DFT results

* surface reaction MoH(CO)_ads → Mo(CO)_ads + H_ads on single-crystal Mo(110): optB88-vdW//rev-vdW-DF2 (remark: this method puts whole depositions too far uphill) ΔE_rxn (species adsorbed separately) 0.16 eV